## LiMoOCl2F3 (space group P-1)
r2SCAN+rVV10 results
density: 3.40 g/cm³
energy above competing phases: 8 meV/atom
cohesive energy: 4.22 eV/atom

## triclinic Mg1 Ni3 O7 (space group P-1)
r²SCAN results
density: 5.24 g/cm³
energy above competing phases: 142 meV/atom
cohesive energy: 4.39 eV/atom
states at Fermi level: 0.11 per eV per atom

## Mg3GaN (space group Pm-3m)
r²SCAN results
density: 3.38 g/cm³
energy above competing phases: 91 meV/atom
cohesive energy: 3.01 eV/atom
states at Fermi level: 0.27 per eV per atom

## tetragonal Al8 Bi4 Re8 Sb1 Si15 W4 (space group I4/mmm)
r²SCAN results
density: 9.98 g/cm³
energy above competing phases: 28 meV/atom
cohesive energy: 5.43 eV/atom
states at Fermi level: 0.13 per eV per atom

## cubic Al1 B1 Y3 (space group Pm-3m)
PBEsol results
density: 4.16 g/cm³
energy above competing phases: 211 meV/atom
states at Fermi level: 1.18 per eV per atom

## Fe7Te6 (space group Cmm2)
r²SCAN results
density: 6.20 g/cm³
energy above competing phases: 21 meV/atom
cohesive energy: 3.66 eV/atom
states at Fermi level: 0.34 per eV per atom

## VBe2C2 (space group P-3m1)
r²SCAN results
density: 4.04 g/cm³
energy above competing phases: 88 meV/atom
cohesive energy: 5.83 eV/atom
states at Fermi level: 0.24 per eV per atom

## orthorhombic C3 Pr5 Si10 W10 (space group Cmmm)
r²SCAN results
density: 9.88 g/cm³
energy above competing phases: 27 meV/atom
states at Fermi level: 0.39 per eV per atom

## monoclinic Mg1 N6 Ti5 (space group C2/m)
r²SCAN results
density: 5.07 g/cm³
energy above competing phases: -8 meV/atom
cohesive energy: 6.32 eV/atom
states at Fermi level: 0.34 per eV per atom

## monoclinic Be1 Co3 Si4 (space group C2/m)
PBEsol results
density: 5.35 g/cm³
energy above competing phases: 59 meV/atom
states at Fermi level: 0.42 per eV per atom

## tetragonal Ca2 Pb1 Sr1 Te4 (space group P4/mmm)
r2SCAN+rVV10 results
density: 5.41 g/cm³
energy above competing phases: 17 meV/atom
cohesive energy: 4.01 eV/atom

## cubic F6 In2 Li1 Mo1 (space group Fm-3m)
r2SCAN+U results
density: 5.10 g/cm³
energy above competing phases: 77 meV/atom

## tetragonal Li4 Mg1 N20 Zr15 (space group P4/m)
r²SCAN results
density: 6.14 g/cm³
energy above competing phases: 20 meV/atom
cohesive energy: 6.49 eV/atom
states at Fermi level: 0.13 per eV per atom

## MgSi4C4 (space group P-6m2)
r²SCAN results
density: 3.12 g/cm³
cohesive energy: 5.81 eV/atom

## monoclinic Bi1 P1 Pb2 Sn2 Te4 (space group Cm)
r²SCAN results
density: 7.24 g/cm³
energy above competing phases: 55 meV/atom
cohesive energy: 2.95 eV/atom

## monoclinic Ge1 Hf1 Te4 (space group Pm)
rev-vdW-DF2 results
density: 6.71 g/cm³
energy above competing phases: 17 meV/atom
expt.: Ge1 Hf1 Te4 (orthorhombic, Cmc21): density = 7.35 g/cm³ (113 K, X-ray density)

## cubic Dy1 Hf1 Hg2 (space group Fm-3m)
r²SCAN results
density: 13.50 g/cm³
energy above competing phases: 156 meV/atom
states at Fermi level: 0.39 per eV per atom

## PdBi2 (space group I4/mcm)
r²SCAN results
density: 11.84 g/cm³
energy above competing phases: 84 meV/atom
cohesive energy: 3.02 eV/atom
states at Fermi level: 0.45 per eV per atom
expt.: PdBi2 (froodite, C2/m): density = 11.5 g/cm³ (synthetic, measured)

## tetragonal B2 Ge1 Mo4 Tc1 (space group I4/mcm)
r²SCAN results
density: 9.43 g/cm³
energy above competing phases: 52 meV/atom
cohesive energy: 5.90 eV/atom
states at Fermi level: 0.70 per eV per atom

## tetragonal Cu4 Sn2 Sr1 (space group I4/mcm)
r²SCAN results
density: 7.43 g/cm³
energy above competing phases: 34 meV/atom
cohesive energy: 3.65 eV/atom
states at Fermi level: 0.29 per eV per atom

## trigonal Al1 Ge2 Te1 (space group P-3m1)
r2SCAN+rVV10 results
density: 4.66 g/cm³
energy above competing phases: 0 meV/atom
cohesive energy: 3.84 eV/atom

## rhombohedral Ga1 Lu1 O3 (space group R-3)
r²SCAN results
density: 8.44 g/cm³
energy above competing phases: 121 meV/atom
cohesive energy: 6.02 eV/atom
expt.: Ga1 Lu1 O3 (phase not stated): density = 8.8 g/cm³

## Hg2TaNbH2S4 (space group P-6m2)
r2SCAN+rVV10 results
density: 7.59 g/cm³
energy above competing phases: 20 meV/atom
cohesive energy: 4.14 eV/atom

## orthorhombic Ni1 Zn2 (space group Immm)
r²SCAN results
density: 8.56 g/cm³
energy above competing phases: 46 meV/atom
cohesive energy: 2.71 eV/atom
states at Fermi level: 0.34 per eV per atom

## tetragonal Al1 Re1 Ru1 (space group P4mm)
r²SCAN results
density: 12.58 g/cm³
cohesive energy: 6.21 eV/atom
states at Fermi level: 0.534 per eV per atom

## triclinic Bi2 Fe1 Ga1 O6 (space group P1)
r2SCAN+U results
density: 7.95 g/cm³
energy above competing phases: 20 meV/atom

## YIn2Ga3O9 (space group P63cm)
r²SCAN results
density: 6.35 g/cm³
energy above competing phases: 38 meV/atom
cohesive energy: 5.16 eV/atom

## rhombohedral Ge1 In1 Sn3 Te5 (space group R3m)
r2SCAN+rVV10 results
density: 6.53 g/cm³
energy above competing phases: 44 meV/atom
cohesive energy: 3.20 eV/atom
states at Fermi level: 0.28 per eV per atom

## cubic Hf1 In6 S8 (space group Fm-3m)
r²SCAN results
density: 5.37 g/cm³
energy above competing phases: 146 meV/atom
cohesive energy: 3.73 eV/atom
states at Fermi level: 0.46 per eV per atom

## TaO2 (space group C2/m)
r2SCAN+rVV10 results
density: 10.20 g/cm³
energy above competing phases: 71 meV/atom
cohesive energy: 7.55 eV/atom
states at Fermi level: 0.14 per eV per atom
expt.: TaO2 (P42/mnm): density = 9950 kg/m³

## tetragonal O4 Sb1 Sc1 (space group I4$_1$md)
r²SCAN results
density: 5.39 g/cm³
energy above competing phases: 25 meV/atom
cohesive energy: 5.52 eV/atom

## triclinic As1 O5 Ta1 (space group P-1)
r²SCAN results
density: 7.57 g/cm³
energy above competing phases: 107 meV/atom
cohesive energy: 5.65 eV/atom